PBEsol gives a niobium atom occupying a zirconium lattice site in Sc4ZrRh5 (space group P4/mmm) (1 in 4) a density of states within about 0.4 eV of the Fermi level of 0.599 states/eV per atom.